rev-vdW-DF2 run on hexagonal VSi2, uniaxial [11-20] strain of -4.5% finished: theoretical bandgap = 0.00 eV; vs measured: unstrained VSi2 (P6222): band gap = 0 eV (a metal, no gap)
rev-vdW-DF2 run on HgSWO6 (P-421m) finished: theoretical bandgap = 1.68 eV
PBE+D3(BJ) run on zinc blende InP (#216), (001)-plane biaxial strain: +3%, cell clamped out of plane finished: theoretical bandgap = 0.15 eV; vs measured: unstrained InP (cubic (-43m), F-43m): band gap = 1.35 eV
DFT-PBEsol run on rhombohedral ZnGeN2 (#166), under biaxial strain of +1.5% in the (10-10) plane finished: theoretical bandgap = 0.46 eV; vs measured: unstrained ZnGeN2 (Pna21): band gap = 3.2 eV